Sr2OsBiO6 (R-3, No. 148) / r²SCAN (remark: doubtful: two programs disagree under PBEsol) / average distance from the Sr site to its 9 nearest neighbors: 2.804 Å